First-principles data

Task: estimate the r2SCAN meta-GGA result for interstitial hydrogen in amorphous InGaZnO₄ quenched at 270 K/ps (EF at CBM, ½H₂ as reference state, 168-atom structure no. 5) (remark: a learned potential made the glass; not checked against measurements).
Answer: formation energy at the most stable site in charge state +1 -1.22 eV and formation energy at the energetically preferred site for net charge -1, taking only the hydride form for the -1 state 0.44 eV